## wurtzite aluminum nitride, point defect Cl_{N}, chemical potentials referenced to the elemental phases
r2SCAN with HSE06 band edges results
remark: not converged with the cell's size; not checked against measurements
formation energy with Fermi level in mid gap: 3.63 eV
most stable charge with Fermi level in mid gap: 2 e

## ScAl₇N₈ in Cm, No. 8, point defect Co_{Al}, ordered-alloy cell, site 2a, N coordination number 4, mean distance to these N atoms 1.91 Å, with elemental reference states as the atomic chemical potentials
HSE results
remark: a hybrid suits this metal reservoir poorly; not checked against measurements
formation energy with Fermi level in mid gap: 3.14 eV
most stable charge with Fermi level in mid gap: -1 e
formation energy with Fermi level at valence band top (charge +1): 3.14 eV
formation energy with Fermi level at valence band top (charge 0): 3.75 eV
formation energy with Fermi level at valence band top (charge -1): 5.83 eV
formation energy with Fermi level at valence band top (charge -2): 10.85 eV

## trigonal tellurium, point defect Clᵢ, chemical potentials referenced to the elemental phases
r2SCAN+rVV10 with HSE06 band edges results
remark: an unsure finite-size correction; a lower state may be missing; not converged with the cell's size; not checked against measurements
formation energy with Fermi level in mid gap: 0.49 eV
most stable charge with Fermi level in mid gap: 1 e

## 2H-MoSe2 in P63/mmc, Zn on Mo's site, with the pure elements as reservoirs
r2SCAN+rVV10 with HSE06 band edges results
remark: not checked against measurements
formation energy with Fermi level in mid gap: 4.07 eV
most stable charge with Fermi level in mid gap: -1 e

## boron nitride (BN) in F-43m, No. 216, point defect Cuᵢ, chemical potentials referenced to the elemental phases
r2SCAN with HSE06 band edges results
remark: a lower state may be missing; not checked against measurements
formation energy with Fermi level in mid gap: 13.43 eV
most stable charge with Fermi level in mid gap: 1 e

## rutile SnO2 in P42/mnm, interstitial Au, with the pure elements as reservoirs
rev-vdW-DF2 with HSE06 band edges results
remark: a lower state may be missing; not checked against measurements
formation energy with Fermi level in mid gap: 4.30 eV
most stable charge with Fermi level in mid gap: 2 e

## wurtzite beryllium oxide, point defect P_{O}, chemical potentials referenced to the elemental phases
r2SCAN with HSE06 band edges results
remark: not checked against measurements
formation energy with Fermi level in mid gap: 11.24 eV
most stable charge with Fermi level in mid gap: -1 e

## wurtzite cadmium sulfide in P6₃mc, No. 186, point defect As_{Cd}, chemical potentials referenced to the elemental phases
rev-vdW-DF2 with HSE06 band edges results
remark: not checked against measurements
formation energy with Fermi level in mid gap: 1.83 eV
most stable charge with Fermi level in mid gap: 1 e

## c-silicon, point defect Se_{Si}, chemical potentials referenced to the elemental phases
rev-vdW-DF2 with HSE06 band edges results
remark: not checked against measurements
formation energy with Fermi level in mid gap: 1.17 eV
most stable charge with Fermi level in mid gap: 1 e

## HZO (HfZrO₄) in P2₁, No. 4, point defect Mg_{Hf}, ordered structure, atoms exchanged with the bulk elements
r2SCAN with HSE06 band edges results
remark: not checked against measurements
formation energy with Fermi level in mid gap: 4.21 eV
most stable charge with Fermi level in mid gap: -2 e

## 2H-tungsten disulfide in P6₃/mmc, No. 194, point defect Oᵢ, chemical potentials referenced to the elemental phases
rev-vdW-DF2 with HSE06 band edges results
remark: a lower state may be missing; not checked against measurements
formation energy with Fermi level in mid gap: -0.05 eV
most stable charge with Fermi level in mid gap: 0.00 e

## wurtzite zinc oxide in P6₃mc, No. 186, point defect N_{O}, chemical potentials referenced to the elemental phases
HSE results
remark: not checked against measurements
formation energy with Fermi level in mid gap: 5.08 eV
most stable charge with Fermi level in mid gap: 0.00 e
formation energy with Fermi level at valence band top (charge +1): 4.69 eV
formation energy with Fermi level at valence band top (charge 0): 5.08 eV
formation energy with Fermi level at valence band top (charge -1): 6.45 eV

## cubic SrTiO3 in Pm-3m, interstitial Co, with the pure elements as reservoirs
rev-vdW-DF2 with HSE06 band edges results
remark: a lower state may be missing; not checked against measurements
formation energy with Fermi level in mid gap: 1.99 eV
most stable charge with Fermi level in mid gap: 2 e

## ZrO2 in Pca21, As on Zr's site, with the pure elements as reservoirs
rev-vdW-DF2 with HSE06 band edges results
remark: not checked against measurements
formation energy with Fermi level in mid gap: 7.51 eV
most stable charge with Fermi level in mid gap: -1 e

## β-silicon nitride in P6₃/m, No. 176, point defect Li_{Si}, chemical potentials referenced to the elemental phases
r2SCAN with HSE06 band edges results
remark: an unsure finite-size correction; not checked against measurements
formation energy with Fermi level in mid gap: 3.88 eV
most stable charge with Fermi level in mid gap: -3 e

## ceria (CeO₂) in Fm-3m, No. 225, point defect Wᵢ, chemical potentials referenced to the elemental phases
r2SCAN with HSE06 band edges results
remark: a lower state may be missing; an unsure finite-size correction; not checked against measurements
formation energy with Fermi level in mid gap: -0.70 eV
most stable charge with Fermi level in mid gap: 4 e

## 2H-molybdenum disulfide in P6₃/mmc, No. 194, point defect Re_{Mo}, chemical potentials referenced to the elemental phases
r2SCAN+rVV10 with HSE06 band edges results
remark: not checked against measurements
formation energy with Fermi level in mid gap: 1.64 eV
most stable charge with Fermi level in mid gap: 1 e

## zinc-blende ZnSe, point defect Ni_{Zn}, chemical potentials referenced to the elemental phases
rev-vdW-DF2 with HSE06 band edges results
remark: not checked against measurements
formation energy with Fermi level in mid gap: 1.73 eV
most stable charge with Fermi level in mid gap: 0.00 e

## anosovite-type tantalum(V) nitride, point defect B_{N}, Wyckoff position 4c, 4-fold coordinated by Ta, mean distance 2.14 Å, elemental reservoirs
HSE results
remark: a lower state may be missing; an unsure finite-size correction; not checked against measurements
formation energy with Fermi level in mid gap: -0.36 eV
most stable charge with Fermi level in mid gap: 6 e
formation energy with Fermi level at valence band top (charge +6): -7.17 eV

## β-molybdenum disilicide in P6₂22, No. 180, point defect Feᵢ, chemical potentials referenced to the elemental phases
r2SCAN with HSE06 band edges results
remark: an unsure finite-size correction; a lower state may be missing; not checked against measurements
formation energy with Fermi level in mid gap: 3.42 eV
most stable charge with Fermi level in mid gap: -2 e

## zinc-blende GeSi in F-43m, No. 216, point defect Ruᵢ, chemical potentials referenced to the elemental phases
rev-vdW-DF2 with HSE06 band edges results
remark: a lower state may be missing; not checked against measurements
formation energy with Fermi level in mid gap: 2.23 eV
most stable charge with Fermi level in mid gap: 0.00 e

## 4H-silicon carbide, point defect Cu_{C}, substitutional 2a site bonded to 4 Si, mean bond length at the site 1.89 Å, atoms exchanged with the pure elemental phases
r2SCAN with HSE06 band edges results
remark: not checked against measurements
formation energy with Fermi level in mid gap: 6.30 eV
most stable charge with Fermi level in mid gap: 1 e

## GeAsSe in Pnna, No. 52, point defect Bᵢ, chemical potentials referenced to the elemental phases
rev-vdW-DF2 with HSE06 band edges results
remark: a lower state may be missing; the guest may have taken a host atom's site; not checked against measurements
formation energy with Fermi level in mid gap: 1.42 eV
most stable charge with Fermi level in mid gap: 1 e

## paratellurite (tellurium dioxide), point defect Hᵢ, chemical potentials referenced to the elemental phases
r2SCAN with HSE06 band edges results
remark: not checked against measurements
formation energy with Fermi level in mid gap: -0.26 eV
most stable charge with Fermi level in mid gap: 1 e

## HfO2 in Pca21, Zr on Hf's site, with the pure elements as reservoirs
rev-vdW-DF2 with HSE06 band edges results
remark: not checked against measurements
formation energy with Fermi level in mid gap: 0.14 eV
most stable charge with Fermi level in mid gap: 0.00 e

## α-gallium oxide, point defect Bi_{Ga}, chemical potentials referenced to the elemental phases
r2SCAN with HSE06 band edges results
remark: not checked against measurements
formation energy with Fermi level in mid gap: 4.12 eV
most stable charge with Fermi level in mid gap: 1 e

## ZnTe in F-43m, interstitial Ru, with the pure elements as reservoirs
HSE results
remark: a lower state may be missing; a hybrid suits this metal reservoir poorly; not checked against measurements
formation energy with Fermi level in mid gap: 2.51 eV
most stable charge with Fermi level in mid gap: 0.00 e
formation energy with Fermi level at valence band top (charge +2): 1.45 eV
formation energy with Fermi level at valence band top (charge +1): 1.71 eV
formation energy with Fermi level at valence band top (charge 0): 2.51 eV
formation energy with Fermi level at valence band top (charge -2): 7.05 eV

## indium gallium zinc oxide (ZnInGaO₄) in R3m, No. 160, point defect La_{Zn}, chemical potentials referenced to the elemental phases
r2SCAN with HSE06 band edges results
remark: not checked against measurements
formation energy with Fermi level in mid gap: -4.47 eV
most stable charge with Fermi level in mid gap: 1 e

## PZT 50/50 (Pb₂ZrTiO₆) in R3m, No. 160, point defect Mo_{Pb}, substitutional 3a site bonded to 9 O, mean bond length at the site 2.77 Å, atoms exchanged with the pure elemental phases
rev-vdW-DF2 with HSE06 band edges results
remark: a lower state may be missing; not checked against measurements
formation energy with Fermi level in mid gap: 0.76 eV
most stable charge with Fermi level in mid gap: 3 e

## c-boron phosphide, point defect La_{B}, chemical potentials referenced to the elemental phases
rev-vdW-DF2 with HSE06 band edges results
remark: not converged with the cell's size; not checked against measurements
formation energy with Fermi level in mid gap: 6.57 eV
most stable charge with Fermi level in mid gap: 0.00 e

## Al₇BN₈ in Cm, No. 8, point defect Ga_{Al}, ordered alloy, Wyckoff 4b, NN: 4 N, d_avg = 1.90 Å, Δμi = 0 vs. pure elements
HSE results
remark: not checked against measurements
formation energy with Fermi level in mid gap: 1.86 eV
most stable charge with Fermi level in mid gap: 0.00 e
formation energy with Fermi level at valence band top (charge +2): 0.46 eV
formation energy with Fermi level at valence band top (charge 0): 1.86 eV

## tetragonal perovskite lead titanate, point defect C_{Ti}, chemical potentials referenced to the elemental phases
rev-vdW-DF2 with HSE06 band edges results
remark: not checked against measurements
formation energy with Fermi level in mid gap: 6.60 eV
most stable charge with Fermi level in mid gap: 0.00 e